First-principles data

formula; symmetry; functional; result
CaCu2Zn2; I4/mmm; r2SCAN; "density of states within about 0.2 eV of the Fermi level 0.396 states/eV per atom; Drude plasma energy (mean over directions) 6.789 eV; Drude plasma energy (in the basal plane) 7.237 eV; Drude plasma energy (along c) 5.789 eV; resistivity times mean free path, ρλ (mean over directions) 9.869 10⁻¹⁶ Ω m²; resistivity times mean free path, ρλ (in the basal plane) 8.751 10⁻¹⁶ Ω m²"
LaHf3; P-6m2; r2SCAN+SOC; "density of states within about 0.2 eV of the Fermi level 0.958 states/eV per atom; mean Fermi velocity 2.718 10⁵ m/s"